First-principles data

| compound | space group | method | cell volume per atom [Å³ per atom] |
|---|---|---|---|
| GaAl<sub>2</sub>P<sub>3</sub> | P3m1 | PET-OMat-S (machine-learned potential) | 21 |
| germanium diselenide | I-42d | GGA-PBE | 30 |